Computed values

Formula; Symmetry; Case; Theory; Remark; Result
ZnInGeAs3; Cm, #8; -; r2SCAN+rVV10; without LO-TO splitting; highest Γ-point phonon frequency 276 cm⁻¹
AgGeF5; C2/c, #15; free carriers (electrons); HSE06 with spin–orbit coupling; -; "maximum PF/τ at 300 K 3.1 ×10¹⁰ W/(m K² s); maximum PF/τ at 600 K 8.7 ×10¹⁰ W/(m K² s); maximum PF/τ at 900 K 16 ×10¹⁰ W/(m K² s)"